Calculated properties

A vacancy of O next to interstitial H in anatase TiO2 (I41/amd) (charge +1, C2v symmetry) was studied in RPBE at r²SCAN's lattice (remark: the H fills the vacancy), where its ⟨d(H–Ti)⟩ (defect H, 3 neighbors, 72-site cell, 1 k-point) equals 2.027 angstrom.